DFT results

Q: What does ωB97M-V/SMD//B3LYP-D4 give for Si(OH)F2–SiH3 in aqueous solution (prior to attack on the bond marked by the dash)?
A: The Si-Si Wiberg bond order (bond to the leaving group) is 0.93, the intrinsic atomic orbital charge on the central Si is 1.64 e, the intrinsic atomic orbital charge on the leaving Si is 0.35 e, the HOMO energy is -11.064 eV and the LUMO energy (may be a diffuse state) is 0.786 eV.

Q: What does rev-vdW-DF2//r²SCAN+rVV10 give for the reaction O-H* + Hf(NMe2)4 → O-Hf(NMe2)3* + HNMe2 (Hf(NMe2)4 = tetrakis(dimethylamido)hafnium) at a full inhibitor layer of butyl(dimethylamino)dimethylsilane (bound by SiMe2(nBu)(NMe2) + H* → SiC6H15* + C2H7N; 2.1 per nm²) on amorphous SiO2 with 4.1 OH/nm² (cell footprint 1.45 nm²) (remark: not checked against measurements; from a constrained structure, not a true saddle; one patch of a glass that a learned potential made; the slab has a lower form; the true top may be higher)?
A: The transition-state energy (relative to the separated reactants) is 0.43 eV and the activation barrier (from the adsorbed state) is 1.23 eV.

Q: What does DFT (r2SCAN) give for a Sb-for-Ce substitution in ceria (CeO2) (remark: this charge state isn't settled)?
A: The Bader charge of the Sb atom (defect charge -1) is 2.12 e.

Q: What does transition-state theory on rev-vdW-DF2//r²SCAN+rVV10 give for the reaction [C6H6N]* + MoOCl4 → Cl* + [C6H6N]MoOCl3 at a full inhibitor layer of aniline (bound by aniline + OH* → C6H6N* + H2O; 4.5 per nm²), less one molecule per cell, on amorphous Al2O3 with 7.2 OH/nm² (1.11 nm² supercell, gas pressure 10 Pa) (remark: not checked against measurements; from a constrained structure, not a true saddle; one patch of a glass that a learned potential made; the slab has a lower form; with estimated vibrations)?
A: The log10 of the net rate per site in s⁻¹, ignoring competing reactions (250 °C) is 0.0, the log10 of the net rate per site in s⁻¹, ignoring competing reactions (400 °C) is -0.1 and the log10 of the net rate per site in s⁻¹, ignoring competing reactions (550 °C) is -0.2.

Task: estimate the collision theory for hard spheres 5 Å across result for the insertion reaction MoCl4 + SiCl2 → Mo(SiCl3)Cl3 in the gas phase (remark: not checked against measurements; no saddle was found, and the real rate may be far lower; may be far slower at low pressure).
Answer: log10 of an upper bound on the rate constant in cm³ molecule⁻¹ s⁻¹ (100 °C, high-pressure limit) -9.6, log10 of an upper bound on the rate constant in cm³ molecule⁻¹ s⁻¹ (200 °C, high-pressure limit) -9.5, log10 of an upper bound on the rate constant in cm³ molecule⁻¹ s⁻¹ (300 °C, high-pressure limit) -9.5 and log10 of an upper bound on the rate constant in cm³ molecule⁻¹ s⁻¹ (400 °C, high-pressure limit) -9.5

Task: estimate the hybrid DFT (HSE06) result for the Li interstitial in InGaZnO4 (IGZO) (P2/m) (no cation disorder, lowest-energy geometry found on the diffusion pathway) (remark: a rival form or path lies close; not checked against measurements).
Answer: relaxation volume (charge +1, Fermi level at the valence band top) 6.2 Å³ and relaxation volume (charge +1, Fermi level at the conduction band bottom) 9.9 Å³

Q: What does rev-vdW-DF2 give for SiI2 on Si-terminated C54 TiSi2(111) with 17.6 preadsorbed Si atoms per nm² (1.36 nm² of surface per periodic cell) (remark: the surface itself rearranges; the layer rearranges into a lower form than its reference; the layer has a lower arrangement that the search missed; the search may have missed a lower arrangement of the layer)?
A: The net Bader charge on the adsorbate is -0.20 e, the work function change on adsorption is 0.29 eV and the highest harmonic wavenumber of the adsorbate is 351 cm-1.

Task: estimate the B3LYP-D4/C-PCM result for Si-N bond breaking by acid hydrolysis (H3O⁺ in water, Si3N4 cluster model Si(OH)3-N(SiH3)2) (associative pathway, 3 additional explicit waters, etchant concentration 1 mol/L) (remark: this method missed its lab check; ωB97M-V's Si-N barriers are far below those from measured etch rates).
Answer: Gibbs energy rise at 25 °C (between the two points that set ωB97M-V's barrier) 74.0 kJ/mol

Q: What does r²SCAN-D4/SMD//B3LYP-D4 with no outer waters and a literature proton hydration energy give for the redox pair [Ru(C3H2O4)(H2O)4]⁺/[Ru(C3H2O4)(H2O)4]⁰ (aqueous, n = 1) (ligand, in any protonation state: malonate) (remark: the same calculation in ωB97M-V/SMD missed its lab check; the method's mean absolute error on like measurements is 0.26 V)?
A: The standard reduction potential vs SHE is -0.19 V.

Q: What does RPBE-D3//r²SCAN+rVV10 give for Zr(NEtMe)4 adsorbed on fluorinated monoclinic ZrO2(-111), with 18.0 F per nm² (0.75 intact molecules per nm²) (remark: not checked against measurements; the surface is metastable, as it has a lower form; a bond of the surface opens)?
A: The adsorption energy (negative if bound) is -2.33 eV.

Q: What does ωB97M-V/SMD//B3LYP-D4 give for the aqueous cleavage of the Ge-H bond of GeH(SiH3)(OH)-H (a cluster model of SiGe) by OH⁻ (3 further explicit waters, etchant at 1 mol/L, associative path) (remark: this method missed its lab check; no saddle was found, so a constrained structure stands in for it)?
A: The Gibbs energy of the second transition state relative to the separated reactants (Ge-H breaks, 25 °C) is 99.6 kJ/mol.

Q: What does DD-PBE0 on HSE06 geometries give for the O interstitial complexed with the N interstitial in 4H-silicon carbide (P6_3mc) (4H polytype, charge 0, spin 1/2, about Cs symmetry, nucleus: Si with 1 O at 1.81 Å, 1 N at 1.83 Å and 3 C at 1.88 to 1.92 Å, 1.83 Å from the atom with the most spin) (remark: this charge is never the stable one; the isotropic part lacks core polarization)?
A: The isotropic ²⁹Si hyperfine coupling a is 18.3 MHz and the axial ²⁹Si hyperfine coupling b (A∥ = a + 2b) is 0.70 MHz.

Task: estimate the harmonic transition-state theory on rev-vdW-DF2 result for the dissociation step P2* → 2P* on the Si-terminated t-WSi2(112) surface (remark: this method missed its lab check on barriers; the surface itself rearranges).
Answer: log10 of the forward rate constant in s⁻¹ (200 °C) 9.2, log10 of the forward rate constant in s⁻¹ (300 °C) 9.8, log10 of the forward rate constant in s⁻¹ (400 °C) 10.3 and log10 of the backward rate constant in s⁻¹ (300 °C, per site at unit coverages) 7.4

Q: What does HSE06-D3(BJ)//r²SCAN+rVV10 with a ωB97M-V cluster correction give for the etch step (*Si)2(*SiH)Si(NH2) + HF(g) + H2O(g) → (*Si)2(*SiH)SiF + H2O(g) + NH3(g) (HF replacing NH2, with H2O as the proton's relay) on Si(100)-(2×1) surface with one NH2 and one H per dimer (all NH2 on the same side of the dimer row) (computational cell spanning 1.18 nm² in the surface plane) (remark: not checked against measurements)?
A: The co-adsorption energy of both molecules before reaction (negative if bound) is -1.28 eV, the reaction energy (from the separated reactants to the separated products) is -0.81 eV, the reaction energy (from the separated reactants to the adsorbed products, before desorption) is -1.52 eV and the desorption energy of both gaseous products is 0.71 eV.

Q: What does DFT (r2SCAN) give for interstitial H in amorphous In-Ga-Zn oxide (In:Ga:Zn = 1:2:1) (charge +1, as a hydroxyl whose O is bonded to Ga at 1.85 Å, In at 2.11 Å, with the next O 1.57 Å from H) (remark: a learned potential made the glass; this method's wavenumbers just missed their lab check)?
A: The harmonic O-H stretch wavenumber is 2943 cm-1, the O-H bond length is 1.003 Å and the Bader charge of H is 0.65 e.

Q: What does ωB97M-V/SMD//B3LYP-D4 give for HBr attack on a GeH2(OH)-TeGeH3 cluster representing GeTe with Ge–Te bond rupture in aqueous medium (adduct-free direct pathway, 1 M etchant as a preformed complex, 3 added explicit waters) (remark: this method missed its lab check; the change with temperature is unreliable; the vibrations don't confirm a saddle)?
A: The Gibbs energy barrier at 80 °C (largest rise from the reactants or any minimum reached first) is 72.3 kJ/mol and the log10 of the Eyring rate per bond in s⁻¹ (80 °C, 1 mol/L of preassociated etchant) is 2.2.